1. α-quartz SiO2, Tc replacing Si, charge +2, spin 1/2, about C2 symmetry: PBEsol on HSE06 geometries net spin on all the O atoms 0.37 electrons, net spin on all the Si atoms 0.02 electrons, net spin on all the Tc atoms 0.61 electrons